ScFe4P2 (P42/mnm), Ru substituting for Fe, 1 in 16
functional: r2SCAN+rVV10
remark: doubtful: it includes the strain energy of another functional's geometry
substitution energy: -0.08 eV

TiV<sub>2</sub>WN<sub>2</sub> (Imm2, #44)
functional: rev-vdW-DF2
remark: doubtful: it includes the strain energy of another functional's geometry
formation energy: -0.90 eV per atom

Pd<sub>14</sub>AuBi (P4/mmm, #123), neutral Pd vacancy (V<sub>Pd</sub>) (site 5 of 5), 32-site supercell
functional: N12
density of states within about 0.4 eV of the Fermi level: 1.375 states/eV per atom

Ba<sub>5</sub>As<sub>2</sub> (P-1, #2), neutral As vacancy (V<sub>As</sub>), As-rich limit, 28-atom supercell
functional: vdW-DF3-opt2
remark: doubtful: it includes the strain energy of another functional's geometry
formation energy: 3.23 eV

PtAg<sub>2</sub> (100) surface (P2/m, #10), d<sub>slab</sub> = 20.8 Å
functional: r2SCAN+SOC
calculated band gap: 0.00 eV

ordered AlP<sub>0.5</sub>Sb<sub>0.5</sub> (110) surface (I-42d, #122), d<sub>slab</sub> = 6.2 Å
functional: BEEF-vdW
remark: doubtful: it includes the strain energy of another functional's geometry
surface energy: 0.79 J/m²

ordered Si<sub>0.5</sub>Ge<sub>0.375</sub>Sn<sub>0.125</sub> (Cm, #8)
functional: GFN1-xTB (tight binding)
remark: doubtful: the gap is so narrow that the bands may be crossed or inverted
calculated band gap: 0.10 eV

TiNb<sub>3</sub>CN<sub>3</sub> (R3m, #160)
functional: r2SCAN meta-GGA
volume: 10.6 Å³ per atom

Mg<sub>2</sub>Ni<sub>3</sub>Si Laves phase
functional: r2SCAN meta-GGA
density of states within about 0.4 eV of the Fermi level: 0.415 states/eV per atom

LaAlGe2 (Cmcm)
functional: r2SCAN meta-GGA
volume: 22.6 Å³ per atom

V4CrCo (P4/mmm)
functional: DFT-LDA
density of states within about 0.2 eV of the Fermi level: 0.944 states/eV per atom

ScRh<sub>4</sub>In<sub>3</sub> (C2/m, #12)
functional: HSEsol
density of states within about 0.4 eV of the Fermi level: 0.328 states/eV per atom